With r²SCAN+rVV10, we obtain for MnAlSi (I4mm) (temperature: 300, grain: 20) a lattice thermal conductivity along c at 300 K by the Boltzmann equation in r2SCAN of 33.25 W/(m K).

With r2SCAN, we obtain for Ba3Tb4O9 (P21) (temperature: 300) a lattice thermal conductivity along c at 300 K by the Boltzmann equation in r2SCAN of 1.10 W/(m K).

Calculations on CaPt3O6 (Cmmm) (temperature: 300) with r2SCAN yield a lattice thermal conductivity along c at 300 K by the Boltzmann equation in r2SCAN of 50.15 W/(m K).

With r2SCAN, we obtain for BaHg2As2 (I41/amd) (temperature: 300) a lattice thermal conductivity along c at 300 K by the Boltzmann equation in r2SCAN of 1.04 W/(m K).

With r2SCAN, we obtain for PtGe3O8 (Cmmm) (temperature: 300) a lattice thermal conductivity along c at 300 K by the Boltzmann equation in r2SCAN of 49.90 W/(m K).

Calculations on Cs2PtTe8Se8 (P-4b2) (temperature: 300) with r²SCAN+rVV10 yield a lattice thermal conductivity along c at 300 K by the Boltzmann equation in r2SCAN of 0.18 W/(m K).

Calculations on PdPt2S3 (Pmmm) (temperature: 300) with r2SCAN yield a lattice thermal conductivity along c at 300 K by the Boltzmann equation in r2SCAN of 29.48 W/(m K).

Calculations on GeS2 (P42/nmc) (temperature: 300) with r²SCAN+rVV10 yield a lattice thermal conductivity along c at 300 K by the Boltzmann equation in r2SCAN of 1.29 W/(m K).

With r²SCAN+rVV10, we obtain for ZnInNS (P3m1) (temperature: 300, grain: 20) a lattice thermal conductivity along c at 300 K by the Boltzmann equation in r2SCAN of 30.50 W/(m K).

With r2SCAN, we obtain for InSbTe (Pnma) (temperature: 300) a lattice thermal conductivity along c at 300 K by the Boltzmann equation in r2SCAN of 1.35 W/(m K).

Calculations on Mg3ZnS4 (P3m1) (temperature: 300, grain: 20) with r2SCAN yield a lattice thermal conductivity along c at 300 K by the Boltzmann equation in r2SCAN of 11.12 W/(m K).

With r2SCAN, we obtain for Cu9Cd3SnSb3S13 (R3) (temperature: 300) a lattice thermal conductivity along c at 300 K by the Boltzmann equation in r2SCAN of 0.71 W/(m K).

With r2SCAN, we obtain for ZnBe4Te4S (R3m) (temperature: 300) a lattice thermal conductivity along c at 300 K by the Boltzmann equation in r2SCAN of 20.05 W/(m K).

With r2SCAN, we obtain for SbAs3O6 (P213) (temperature: 300) a lattice thermal conductivity along c at 300 K by the Boltzmann equation in r2SCAN of 0.38 W/(m K).

With r2SCAN, we obtain for Zn3BeSe4 (R3m) (temperature: 300) a lattice thermal conductivity along c at 300 K by the Boltzmann equation in r2SCAN of 14.03 W/(m K) and a rise in the lattice thermal conductivity in r2SCAN at 300 K with one isotope of each element of 5.0 %.

With r2SCAN, we obtain for CdGa3SiP5 (C2221) (temperature: 300) a lattice thermal conductivity along c at 300 K by the Boltzmann equation in r2SCAN of 25.44 W/(m K).

Calculations on AuAlSnTe4 (I-4) (temperature: 300) with r²SCAN+rVV10 yield a lattice thermal conductivity along c at 300 K by the Boltzmann equation in r2SCAN of 0.76 W/(m K).

With r²SCAN+rVV10, we obtain for PdSeS (P212121) (temperature: 300) a lattice thermal conductivity along c at 300 K by the Boltzmann equation in r2SCAN of 2.00 W/(m K).

Calculations on zirconium orthogermanate (I41/amd) (temperature: 300) with r2SCAN yield a lattice thermal conductivity along c at 300 K by the Boltzmann equation in r2SCAN of 15.72 W/(m K) and a ratio of the lattice thermal conductivity to the linear expansion at 300 K in r2SCAN of 5.30 MW/m.

With r²SCAN+rVV10, we obtain for MgAl2GeN4 (Pmn21) (temperature: 300) a lattice thermal conductivity along c at 300 K by the Boltzmann equation in r2SCAN of 92.95 W/(m K).

Experiment gives YVO4 (I41/amd) a thermal conductivity of 9.5 W/(m K) (single crystal, along c, undoped, approximate literature average). Calculations on zircon-type yttrium vanadate (temperature: 300) with r2SCAN yield a lattice thermal conductivity along c at 300 K by the Boltzmann equation in r2SCAN of 10.97 W/(m K) and a ratio of the lattice thermal conductivity to the linear expansion at 300 K in r2SCAN of 2.52 MW/m.

With r²SCAN+rVV10, we obtain for Nb2SiTe4 (P-1) (temperature: 300) a lattice thermal conductivity along c at 300 K by the Boltzmann equation in r2SCAN of 19.09 W/(m K).

With r²SCAN+rVV10, we obtain for CaMg2Se3 (P-3m1) (temperature: 300, grain: 20) a lattice thermal conductivity along c at 300 K by the Boltzmann equation in r2SCAN of 6.39 W/(m K).

Calculations on BeTa2SiO8 (I-4m2) (temperature: 300) with r2SCAN yield a lattice thermal conductivity along c at 300 K by the Boltzmann equation in r2SCAN of 12.47 W/(m K).